1. Cr3KO8 (space group P-1, #2), neutral O vacancy (V_{O}) (site 2 of 3), calculated in a cell of 36 atoms: r²SCAN+rVV10 cell spin magnetic moment 11 μB, max. atomic spin moment m_s 2.391 μB
2. MgTe (magnesium telluride) (space group Imm2, #44), As on the Te site (As_{Te}), 1-in-16 doping, with +0.5% equibiaxial strain parallel to (110): HSE06 (remark: doubtful) cell spin magnetic moment 1 μB
3. titanite-type CaGe2O5 (space group C2/c), Mg substituting for Ge (6-fold site), 1 in 8: r²SCAN+rVV10 cell spin magnetic moment 2 μB, max. atomic spin moment m_s 0.711 μB
4. ε-tetramanganese nitride, H on the N site (H_{N}), sublattice concentration 1/7: PBEsol (remark: doubtful: two programs disagree under PBEsol) cell spin magnetic moment 5.714 μB, max. atomic spin moment m_s 3.079 μB
5. FeLa2LiO6 (space group R-3, #148), Pt on the Li site (Pt_{Li}), sublattice concentration 1/4: r²SCAN+rVV10 (remark: not the ground state) cell spin magnetic moment 15 μB, max. atomic spin moment m_s 3.188 μB
6. SrGe2O5 (space group C2/c, #15), Rb on the Sr site (Rb_{Sr}), sublattice concentration 1/4: WC cell spin magnetic moment 1 μB, max. atomic spin moment m_s 0.565 μB
7. In3Al4P6As (space group Cm), neutral In vacancy (site 3 of 3), 42-atom cell: r²SCAN+D4 (remark: doubtful: the moment doesn't fit the electron count, so bands are partly filled on this k-mesh) cell spin magnetic moment 2 μB, max. atomic spin moment m_s 0.447 μB
8. chalcopyrite MgSiAs2 (space group I-42d), Au substituting for Si, 10% Au: r²SCAN (remark: doubtful: the moment doesn't fit the electron count, so bands are partly filled on this k-mesh) cell spin magnetic moment 0.751 μB, max. atomic spin moment m_s 0.098 μB